{"formula": "the gas-phase reaction In(OtBu)3 → In(OtBu)2 + OtBu", "xc": "PBE0-D3(BJ)", "remark": "not checked against measurements", "DH_298 (bond dissociation enthalpy) [kJ/mol]": 285.1, "reaction entropy ΔSr (298 K, 1 bar) [J/(mol K)]": 205}
{"formula": "gas-phase reaction Nb(NH2)5 → Nb(NH2)4 + NH2", "xc": "PBE0-D3(BJ)", "remark": "not checked against measurements", "DH_298 (bond dissociation enthalpy) [kJ/mol]": 261.8, "reaction entropy ΔSr (298 K, 1 bar) [J/(mol K)]": 164}
{"formula": "gas-phase reaction Ga(allyl)Cl2 → GaCl2 + allyl", "xc": "ωB97M-V//PBE0-D3(BJ)", "remark": "not checked against measurements", "DH_298 (bond dissociation enthalpy) [kJ/mol]": 241.8, "Gibbs free energy of reaction at 298 K and 1 bar [kJ/mol]": 195, "Gibbs free energy of reaction at 500 K and 1 bar [kJ/mol]": 160, "Gibbs free energy of reaction at 700 K and 1 bar [kJ/mol]": 126}
{"formula": "the gas-phase reaction WCl5(NHMe) → WCl5 + NHMe", "xc": "ωB97M-V//PBE0-D3(BJ)", "remark": "not checked against measurements; unsure, as CCSD(T) disagrees; spin-orbit coupling is treated only roughly", "DH_298 (bond dissociation enthalpy) [kJ/mol]": 193.7, "Gibbs free energy of reaction at 298 K and 1 bar [kJ/mol]": 144, "Gibbs free energy of reaction at 500 K and 1 bar [kJ/mol]": 111, "Gibbs free energy of reaction at 700 K and 1 bar [kJ/mol]": 77}
{"formula": "gas-phase reaction Zn(guan)2 → Zn(guan) + guan", "case": "guan: N,N'-diisopropyl-2-dimethylamidoguanidinato", "xc": "PBE0-D3(BJ)", "remark": "not checked against measurements", "DH_298 (bond dissociation enthalpy) [kJ/mol]": 363.4, "reaction entropy ΔSr (298 K, 1 bar) [J/(mol K)]": 224}
{"formula": "the gas-phase reaction Mo(NtBu)2Et2 → Mo(NtBu)2Et + Et", "xc": "ωB97M-V//PBE0-D3(BJ)", "DH_298 (bond dissociation enthalpy) [kJ/mol]": 256.6, "Gibbs free energy of reaction at 298 K and 1 bar [kJ/mol]": 199, "Gibbs free energy of reaction at 500 K and 1 bar [kJ/mol]": 158, "Gibbs free energy of reaction at 700 K and 1 bar [kJ/mol]": 117}
{"formula": "gas-phase reaction SiH2(PMe3) → SiH2 + PMe3", "xc": "PBE0-D3(BJ)", "remark": "not checked against measurements", "DH_298 (bond dissociation enthalpy) [kJ/mol]": 188.4, "reaction entropy ΔSr (298 K, 1 bar) [J/(mol K)]": 141}
{"formula": "gas-phase reaction Zn(thd)2 → Zn(thd) + thd", "case": "thd: 2,2,6,6-tetramethyl-3,5-heptanedionato", "xc": "ωB97M-V//PBE0-D3(BJ)", "remark": "not checked against measurements", "DH_298 (bond dissociation enthalpy) [kJ/mol]": 426.0, "Gibbs free energy of reaction at 298 K and 1 bar [kJ/mol]": 355, "Gibbs free energy of reaction at 500 K and 1 bar [kJ/mol]": 305, "Gibbs free energy of reaction at 700 K and 1 bar [kJ/mol]": 255}
{"formula": "gas-phase reaction BF3(OMe2) → BF3 + Me2O", "xc": "PBE0-D3(BJ)", "remark": "this method missed its lab check", "DH_298 (bond dissociation enthalpy) [kJ/mol]": 53.8, "reaction entropy ΔSr (298 K, 1 bar) [J/(mol K)]": 155}
{"formula": "gas-phase reaction VCl3(NH2) → VCl3 + NH2", "xc": "CCSD(T)//PBE0-D3(BJ)", "remark": "not checked against measurements; the program warned about an electronic state", "DH_298 (bond dissociation enthalpy) [kJ/mol]": 310.5}
{"formula": "gas-phase reaction Zr(OMe)4 → Zr(OMe)3 + OMe", "xc": "CCSD(T)//PBE0-D3(BJ)", "remark": "not checked against measurements", "DH_298 (bond dissociation enthalpy) [kJ/mol]": 472.2}
{"formula": "gas-phase reaction LaCp3(NH2Me) → LaCp3 + MeNH2", "xc": "ωB97M(2)//PBE0-D3(BJ)", "remark": "not checked against measurements", "DH_298 (bond dissociation enthalpy) [kJ/mol]": 86.7}
{"formula": "gas-phase reaction SnMe(OMe)3 → Sn(OMe)3 + Me", "xc": "ωB97M(2)//PBE0-D3(BJ)", "DH_298 (bond dissociation enthalpy) [kJ/mol]": 290.7}
{"formula": "the gas-phase reaction SiMe(NH2)3 → Si(NH2)3 + Me", "xc": "r2SCAN-D4//PBE0-D3(BJ)", "DH_298 (bond dissociation enthalpy) [kJ/mol]": 361.0}
{"formula": "gas-phase reaction ZrMe4 → ZrMe3 + Me", "xc": "CCSD(T)//PBE0-D3(BJ)", "remark": "not checked against measurements", "DH_298 (bond dissociation enthalpy) [kJ/mol]": 312.8}
{"formula": "the gas-phase reaction Hf(MeCp)(OiPr)3 → Hf(MeCp)(OiPr)2 + OiPr", "xc": "r2SCAN-D4//PBE0-D3(BJ)", "remark": "not checked against measurements", "DH_298 (bond dissociation enthalpy) [kJ/mol]": 452.8}
{"formula": "gas-phase reaction InH3(PMe3) → InH3 + PMe3", "xc": "CCSD(T)//PBE0-D3(BJ)", "DH_298 (bond dissociation enthalpy) [kJ/mol]": 82.3}
{"formula": "gas-phase reaction GeH3(SH) → GeH3 + SH", "xc": "PBE0-D3(BJ)", "remark": "not checked against measurements", "DH_298 (bond dissociation enthalpy) [kJ/mol]": 321.9, "reaction entropy ΔSr (298 K, 1 bar) [J/(mol K)]": 138}
{"formula": "gas-phase reaction Ga(OiPr) → Ga + OiPr", "xc": "r2SCAN-D4//PBE0-D3(BJ)", "remark": "not checked against measurements", "DH_298 (bond dissociation enthalpy) [kJ/mol]": 390.6}
{"formula": "gas-phase reaction AlH3(CO) → AlH3 + CO", "xc": "PBE0-D3(BJ)", "remark": "this method missed its lab check", "DH_298 (bond dissociation enthalpy) [kJ/mol]": 55.3, "reaction entropy ΔSr (298 K, 1 bar) [J/(mol K)]": 121}
{"formula": "gas-phase reaction PPhCl2 → PCl2 + Ph", "xc": "PBE0-D3(BJ)", "remark": "not checked against measurements", "DH_298 (bond dissociation enthalpy) [kJ/mol]": 323.6, "reaction entropy ΔSr (298 K, 1 bar) [J/(mol K)]": 183}
{"formula": "gas-phase reaction WCl3 → WCl2 + Cl", "xc": "ωB97M(2)//PBE0-D3(BJ)", "remark": "a ground state's spin is unsure", "DH_298 (bond dissociation enthalpy) [kJ/mol]": 429.0}
{"formula": "gas-phase reaction ReEt(CO)5 → ReEt(CO)4 + CO", "xc": "ωB97M-V//PBE0-D3(BJ)", "remark": "not checked against measurements", "DH_298 (bond dissociation enthalpy) [kJ/mol]": 111.5, "Gibbs free energy of reaction at 298 K and 1 bar [kJ/mol]": 71, "Gibbs free energy of reaction at 500 K and 1 bar [kJ/mol]": 42, "Gibbs free energy of reaction at 700 K and 1 bar [kJ/mol]": 13}
{"formula": "gas-phase reaction Hf(tBu)Cl3 → HfCl3 + tBu", "xc": "r2SCAN-D4//PBE0-D3(BJ)", "remark": "not checked against measurements", "DH_298 (bond dissociation enthalpy) [kJ/mol]": 254.4}